DFT results

[r²SCAN+U] LiNiScF6 in P42nm: hole effective mass m_h* in the (001) plane = 23 m₀
[hybrid DFT (HSE06)] rhombohedral Ir1 Mg1 O6 Sr3 in R-3c: computed direct gap E_g^dir = 1.48 eV
[DFT (r2SCAN)] orthorhombic B2 Nb2 Ru5 Zr1 in Cmmm: lightness in the CIE L*a*b* color space = 80, CIELAB a* = 0.00, b* coordinate in CIELAB colour space = -1, CIELAB chroma C* = 1
[DFT (r2SCAN)] hexagonal Mg1 Pr1 Pt1 in P-62m: spectral position of the reflectivity minimum = 400 nm, R at the reflectance dip = 35 %
[DFT (r2SCAN)] monoclinic Fe2 Ir1 Pd2 Pt2 in C2/m: unscreened plasma frequency = 3.75 eV, square root of the mean-square Fermi velocity = 3.49 ×10⁵ m/s, ρλ = 14.4 ×10⁻¹⁶ Ω m², minimum plasma frequency = 3.43 eV, largest principal value of ω_p = 3.99 eV, product of bulk resistivity and mean free path (ρ_0λ) along the optimal axis = 13.2 ×10⁻¹⁶ Ω m²
[hybrid DFT (HSE06)] La5YN6 in C2/m: computed direct gap E_g^dir = 0.82 eV, computed band gap in the presence of spin-orbit coupling = 0.74 eV, computed minimum direct band gap with spin-orbit coupling = 0.74 eV
[r²SCAN+rVV10] Ba5Sb8S17 in C2/c: m_e*[100] = 0.51 m₀, electron effective mass along [010] = 0.77 m₀, m_e* (⊥ ab) = 23 m₀
[DFT (r2SCAN)] Ag2Al in P21/m: real dielectric function ε_1(633 nm) = -14, absorptive part ε_2 of the complex permittivity for 633 nm light = 20